- α-quartz SiO2 (P3221), interstitial O, net spin 0 μB at charge 0 and 1 μB at charge -1: HSE06 (remark: a lower electronic state was found; such barriers missed their lab check, and real ones can be far lower) classical activation energy for hole capture at charge -1, from the CC diagram 0.09 eV
- β-Si3N4 (P63/m), N_Si center, net spin 1 μB at charge +2 and 0 μB at charge +1: DD-r2SCAN (remark: a lower electronic state was found; one vibration describes it poorly; such barriers missed their lab check, and real ones can be far lower) classical activation energy for hole capture at charge +1, from the CC diagram 0.38 eV
- Si-I, (As_Si + C_Si) complex, net spin 1 μB at charge 0 and 0 μB at charge -1: HISS (remark: the pair isn't bound at some charges; from an extrapolated curve; such barriers missed their lab check, and real ones can be far lower) classical activation energy for hole capture at charge -1, from the CC diagram 2.28 eV
- α-Al2O3 (R-3c), Co_i center, net spin 2 μB at charge +1 and 1 μB at charge 0: HISS (remark: one charge is never the lowest (negative U); a lower electronic state was found; such barriers missed their lab check, and real ones can be far lower) classical electron-capture energy barrier from the crossing of the configuration-coordinate curves, initial charge +1 0.21 eV, Marcus-theory energy barrier to electron capture, initial charge +1 0.19 eV
- monoclinic HfO2 (P21/c), interstitial Ta, net spin 0 μB at charge +3 and 1 μB at charge +2: HSE06 (remark: the spin is unsure; a lower electronic state was found; the host also self-traps holes; such barriers missed their lab check, and real ones can be far lower) classical activation energy for hole capture at charge +2, from the CC diagram 2.13 eV, Marcus hole-capture barrier, q = +2 1.61 eV
- 2H-AlN, C_N center, net spin 1 μB at charge 0 and 0 μB at charge -1: HSE06 (remark: this level is far from its measurements; from an extrapolated curve; such barriers missed their lab check, and real ones can be far lower) classical activation energy for hole capture at charge -1, from the CC diagram 0.34 eV
- beta-Ga2O3, N_i center, net spin 1 μB at charge 0 and 0 μB at charge -1, in a metastable form at charge 0: HSE06 (remark: the carrier changes its orbital on the way; such barriers missed their lab check, and real ones can be far lower) classical electron-capture energy barrier from the crossing of the configuration-coordinate curves, initial charge 0 0.00 eV, Marcus-theory energy barrier to electron capture, initial charge 0 0.00 eV
- InGaZnO4 (P2/m), Ir on Ga's site, with its cations ordered, net spin 1 μB at charge +1 and 2 μB at charge 0: DD-r2SCAN (remark: a lower electronic state was found; from an extrapolated curve; such barriers missed their lab check, and real ones can be far lower) classical electron-capture energy barrier from the crossing of the configuration-coordinate curves, initial charge +1 0.01 eV